DFT results

Ni7IrSi8 [Cm, no. 8], ε_biax = +3% in the (001) plane by DFT (PBEsol) -> density of states within about 0.4 eV of the Fermi level 0.273 states/eV per atom, energy relative to the unstrained cell 19.52 meV/atom, mean in-plane stress, positive in tension 7.995 GPa